DFT results

planar-constrained layered hexagonal phase of AlN with scandium occupying entire c-axis columns at a cation fraction of 41.7%, Al$_{28}$Sc$_{20}$N$_{48}$ supercell, zero stress
functional: r2SCAN+rVV10
average Bader charge of Al: 2.51 e
average Bader charge of Sc: 1.89 e
average Bader charge of N: -2.25 e

the gas-phase dissociative electron attachment e⁻ + SnCl2(NCMe) → SnCl2⁻ + MeCN, NCMe: acetonitrile
functional: ωB97M-V//ωB97X-D3(BJ)
remark: not checked against measurements
thermodynamic energy threshold E$_{thr}$ at 0 K: -0.97 eV